Simulation summary

Crystal  Space group  Case  Theory  Remark  Result
PdCu5  Cmmm  -  DFT-HSE06  -  density of states N(E) averaged over approximately EF ± 0.4 eV 0.227 states/eV per atom
CsRb3RhO4  Cm  -  MACE-MPA-0 (machine-learned potential)  -  formation energy -1.21 eV per atom
HfSe2  R-3m  isolated sheet, 2 layers  HSE12  -  ionisation energy 6.27 eV
SiSn  I-4m2  Mg replacing Sn (Mg_{Sn}) (next to 4 Sn), 1 in 25  DFT-r2SCAN  -  density of states N(E) averaged over approximately EF ± 0.4 eV 0.128 states/eV per atom
La2GaAl2Si3  Pm  -  DFT-r2SCAN  -  formation energy -0.49 eV per atom
Zr3O2  R-3c  (10-11) surface, 13.8 Å film  DFT (LDA)  -  electron work function 3.19 eV
Ba3NF3  P21/m  Se substituting for N, 1 in 4  MACE-MPA-0 (machine-learned potential)  -  substitution energy E_sub -2.09 eV
La6C2N(010) slab  C2/m  5.5 Å film  vdW-DF-C09  doubtful: it includes the strain energy of another functional's geometry  surface energy per unit area 1.24 J m⁻²
Sc3Ir2In3  P-62m  -  r2SCAN+D3(BJ)-ATM+SOC  -  density of states N(E) averaged over approximately EF ± 0.2 eV 0.665 states/eV per atom
YCrFeCoC  Pmmm  -  PET-OMat-S (machine-learned potential)  -  cell volume per atom 12.6 A^3/atom
Sr3Al2As4  C2/c  Ni replacing Al (Ni_{Al}), 1 in 8  DFT-HSE06  doubtful: it includes the strain energy of another functional's geometry  substitution energy E_sub 1.79 eV
Ga5P4As(100) slab  I-4m2  3.9 Å film  DFT-HSE06  -  ionisation energy 5.88 eV